When orthorhombic Gd2 Ni1 Zn3 (Pmm2, No. 25) is calculated with PBEsol+DMFT, the max. long-lived d moment (PM state) is 0.033 μB, the max. d-shell μ_inst is 0.990 μB and the effective mass enhancement is 1.048. We ran r²SCAN on trigonal Ir1 O6 Ta2 (P3̄m1, No. 164) (on the lattice of Ru2IrO6) and found that its nearest-neighbor distance averaged over all atoms is 2.019 Å and its ⟨d⟩ from the Ta site to its 8 NNs is 2.046 Å. When CsCl-type cobalt monosilicide (-4.5% biaxial strain in the (001) plane, other dimensions held) is calculated with MACE-MPA-0 (machine-learned potential), the strain energy Es is 80.95 meV per atom and the direction-averaged in-plane stress σip (positive for tension) is -30.37 GPa. When hexagonal Ir1 Sb1 (P6₃mc, No. 186) is calculated with HSE, the computed bandgap is 0.00 eV. When trigonal Al2 Cu3 Fe1 Hf2 (P3m1, No. 156) is calculated with r²SCAN, the formation enthalpy is -0.24 eV atom⁻¹. When cubic Cu4 Mg1 Ta1 (F4̄3m, No. 216) (-0.75% biaxial strain in the (001) plane) is calculated with SCAN+rVV10, the density of states within about 0.2 eV of the Fermi energy is 0.596 states/eV per atom. We ran MACE-MPA-0 (machine-learned potential) on Sc5Ni (P63/mmc) and found that its bulk modulus K is 47 GPa. When orthorhombic BaSi2 (Pnma) (-1.5% biaxial strain in the (010) plane) is calculated with GGA-PBEsol, the conduction-band effective mass is 0.32 mₑ. When tetragonal scheelite bismuth orthovanadate is calculated with DSH, the computed bandgap is 4.04 eV. We ran GGA-PBEsol on hexagonal Ga1 Ru1 V1 (P6₃/mmc, No. 194) (on the lattice of VNiGa) and found that its computed bandgap is 0.00 eV. When hexagonal Ge3 Ru7 Si1 (P6̄m2, No. 187) is calculated with r2SCAN+D3(BJ)-ATM, the net spin moment is 0.30 μ_B/atom. We ran r2SCAN+SOC on SrAuBi (R3m) and found that its density of states within about 0.2 eV of the Fermi energy is 0.147 states/eV per atom. When tetragonal carbon dioxide (P4₂/mnm, No. 136) (at 1.5 GPa) is calculated with LDA (remark: doubtful), the hole eff. mass (directional harmonic avg.) is 2.315 mₑ. When triclinic C₁₅H₁₅N₃O₂ (P1̄, No. 2) (at 4 GPa) is calculated with HSE06+D3(BJ), the computed bandgap is 1.69 eV. When tetragonal Ag1 Au1 Cu2 (P4/mmm, No. 123) is calculated with EAM (force field), the GH is 28.21 GPa, the polycrystalline Young's modulus (Hill) is 78.74 GPa, the single-crystal elastic constant C11 is 174.4 GPa, the single-crystal elastic constant C12 is 101.5 GPa, the single-crystal elastic constant C13 is 123.3 GPa and the single-crystal elastic constant C33 is 122.1 GPa. When orthorhombic Ba2 Bi2 Zn1 (Ibam, No. 72) (+1.2% uniaxial strain along [010]) is calculated with HSE, the largest Ba–ligand distance in the first coordination shell is 3.692 Å and the strain averaged over the two transverse directions is -0.217 %.